Simulation summary

Pd6Ca2B in Fm-3m, cubic / DFT-r2SCAN / elastic tensor component C11 178 GPa / elastic tensor component C12 98.6 GPa / elastic tensor component C44 55.2 GPa
Hg3Te2S in Imm2 / r2SCAN+rVV10 / elastic tensor component C11 70.9 GPa / elastic tensor component C12 29.2 GPa / elastic tensor component C13 42.8 GPa / elastic tensor component C22 71.4 GPa / elastic tensor component C23 43.2 GPa / elastic tensor component C33 55.9 GPa
Ni2Y3 in Cmmm, orthorhombic / DFT-r2SCAN / elastic tensor component C44 25.4 GPa / elastic tensor component C55 26.6 GPa / elastic tensor component C66 37.9 GPa
AuRhMg in Cm, monoclinic / DFT-r2SCAN / elastic tensor component C44 75.6 GPa / elastic tensor component C55 40.5 GPa / elastic tensor component C66 74.9 GPa / elastic tensor component C15 28.5 GPa / elastic tensor component C25 -0.2 GPa / elastic tensor component C35 -21.0 GPa
CsOsC3O3Cl3 in P21/c / DFT-r2SCAN / elastic tensor component C46 -0.2 GPa
BaMgAsF in P4/nmm / DFT-r2SCAN / elastic tensor component C11 105 GPa / elastic tensor component C12 17.2 GPa / elastic tensor component C13 33.1 GPa / elastic tensor component C33 64.0 GPa / elastic tensor component C44 29.9 GPa / elastic tensor component C66 29.8 GPa
SnFeZnF6 in C2, monoclinic / r2SCAN+U / elastic tensor component C46 8.8 GPa
ZrScY2Sb4 in P2/m, monoclinic / r2SCAN+rVV10 / elastic tensor component C46 24.3 GPa